Experimentally, GaSb0.75As0.25 (alloy, F-43m) has a thermal conductivity of 5.8 W/(m K) (ceramic, 300 K, total, hot pressed). Calculations on ordered GaSb$_{0.75}$As$_{0.25}$ [P$\bar{4}$3m] (at 300 kelvin) with r²SCAN+rVV10 yield a lattice component of thermal conductivity (κ$_{l}$) of 26 W/mK, an isotope-pure lattice thermal conductivity (LTC) of 26 W/mK, a κ$_{ph}$ with boundary scattering for 100 nm grains of 9.1 W/mK, a thermal diffusivity α (lattice only) of 18 mm²/s, a heat capacity at constant volume (C$_{v}$) of 1.46 MJ/(m³ K) and an anharmonic linewidth/frequency (heat-capacity-weighted, %) of 0.55.
Calculations on AlGaMgTe$_{2}$Se$_{2}$ [C2] (at 300 kelvin) with r²SCAN+rVV10 yield a lattice component of thermal conductivity (κ$_{l}$) of 5.6 W/mK, an isotope-pure lattice thermal conductivity (LTC) of 5.7 W/mK, a κ$_{ph}$ with boundary scattering for 100 nm grains of 3.0 W/mK, a thermal diffusivity α (lattice only) of 4.1 mm²/s, a heat capacity at constant volume (C$_{v}$) of 1.35 MJ/(m³ K) and an anharmonic linewidth/frequency (heat-capacity-weighted, %) of 0.84.
Calculations on Al$_{2}$Sr$_{3}$P$_{4}$ [C2/c] (at 600 kelvin) with r²SCAN yield a κ$_{L}$,a of 1.4 W/mK, a lattice thermal conductivity along the b axis of 1.4 W/mK and a lattice thermal conductivity κ$_{l}$ in the c direction of 1.2 W/mK.
Calculations on YbRbO$_{2}$ [R$\bar{3}$m] (at 600 kelvin) with r²SCAN yield a κ$_{L}$,a of 4.9 W/mK, a lattice thermal conductivity along the b axis of 4.9 W/mK and a lattice thermal conductivity κ$_{l}$ in the c direction of 2.4 W/mK.
Calculations on MoO$_{3}$ [R3c] (at 300 kelvin) with r²SCAN yield a lattice component of thermal conductivity (κ$_{l}$) of 5.5 W/mK, an isotope-pure lattice thermal conductivity (LTC) of 5.5 W/mK, a κ$_{ph}$ with boundary scattering for 100 nm grains of 4.6 W/mK, a thermal diffusivity α (lattice only) of 2.5 mm²/s, a heat capacity at constant volume (C$_{v}$) of 2.23 MJ/(m³ K) and an anharmonic linewidth/frequency (heat-capacity-weighted, %) of 2.3.
With r²SCAN, we obtain for clinopyroxene NaScGe2O6 (at a temperature of 300 K) a κ$_{L}$,a of 2.4 W/mK, a lattice thermal conductivity along the b axis of 2.6 W/mK and a lattice thermal conductivity κ$_{l}$ in the c direction of 3.9 W/mK.
With r²SCAN, we obtain for Li$_{3}$AlB$_{2}$O$_{6}$ [P$\bar{1}$] (at 600 kelvin) a lattice component of thermal conductivity (κ$_{l}$) of 3.0 W/mK, an isotope-pure lattice thermal conductivity (LTC) of 3.0 W/mK, a κ$_{ph}$ with boundary scattering for 100 nm grains of 2.7 W/mK, a thermal diffusivity α (lattice only) of 0.82 mm²/s, a heat capacity at constant volume (C$_{v}$) of 3.67 MJ/(m³ K) and an anharmonic linewidth/frequency (heat-capacity-weighted, %) of 6.3.
Calculations on InAgS$_{2}$ [Pna2$_{1}$] (at 300 kelvin) with r²SCAN yield a κ$_{L}$,a of 0.84 W/mK, a lattice thermal conductivity along the b axis of 0.88 W/mK and a lattice thermal conductivity κ$_{l}$ in the c direction of 1.0 W/mK.
Calculations on MgGaVO4 [P4122] (at 300 K) with r²SCAN+U yield a κ$_{L}$,a of 32 W/mK, a lattice thermal conductivity along the b axis of 32 W/mK and a lattice thermal conductivity κ$_{l}$ in the c direction of 31 W/mK.
With r²SCAN, we obtain for ThLa$_{2}$S$_{5}$ [Pnma] (at 300 kelvin) a κ$_{L}$,a of 2.1 W/mK, a lattice thermal conductivity along the b axis of 2.8 W/mK and a lattice thermal conductivity κ$_{l}$ in the c direction of 2.4 W/mK.
With r²SCAN+U, we obtain for FeAs2O6 [C2/m] (at 300 K) a lattice component of thermal conductivity (κ$_{l}$) of 17 W/mK, an isotope-pure lattice thermal conductivity (LTC) of 17 W/mK, a κ$_{ph}$ with boundary scattering for 100 nm grains of 11 W/mK, a thermal diffusivity α (lattice only) of 6.2 mm²/s, a heat capacity at constant volume (C$_{v}$) of 2.80 MJ/(m³ K) and an anharmonic linewidth/frequency (heat-capacity-weighted, %) of 0.94.
With r²SCAN, we obtain for Mo$_{3}$Lu$_{2}$O$_{12}$ [C2/c] (at 600 kelvin) a κ$_{L}$,a of 1.1 W/mK, a lattice thermal conductivity along the b axis of 1.2 W/mK and a lattice thermal conductivity κ$_{l}$ in the c direction of 1.1 W/mK.